DFT results

The (100) surface of Fe4Pt4Ni (space group I4/mmm) (4.0 Å film) was studied in HSE06, where its calculated VBM–CBM gap equals 0.00 eV.

Within HSEsol, a (0001) slab of In3CuAg3 (space group No. 194) (slab thickness = 11.2 Å) is found to have a calculated VBM–CBM gap of 0.00 eV.

AlGaSbP (space group No. 6) was studied in PBEsol, where its calculated VBM–CBM gap equals 0.31 eV.

The (010) surface of Sr2AlGeP (space group P21/m) (16.9 Å film) was studied in PBEsol, where its calculated VBM–CBM gap equals 0.45 eV.

Within HSE06, the (110) surface of Mg4Rh5Zn (space group P4/mmm) (6.5 Å film) is found to have a calculated VBM–CBM gap of 0.00 eV.

Within rVV10, a nanosheet of TaHf2S3Te3 (space group No. 8) (1-layer slab) is found to have a calculated VBM–CBM gap of 0.00 eV.

Sn3AlCu12 (space group No. 187) was studied in PBEsol, where its calculated VBM–CBM gap equals 0.00 eV.

A (110) slab of GaNi2Sc3 (space group No. 123) (slab thickness = 11.2 Å) was studied in HISS, where its calculated VBM–CBM gap equals 0.00 eV.